Calculated properties

Experiment gives RbBr (Fm-3m) a cohesive energy of 3.05 eV per atom. Experiment gives RbBr (face-centred cubic, Fm-3m) a density of 3.35 g/cm³. r2SCAN+rVV10 gives RbBr in Cmcm a density of 3.76 g/cm³, an energy above competing phases of 19 meV/atom and a cohesive energy of 3.12 eV/atom.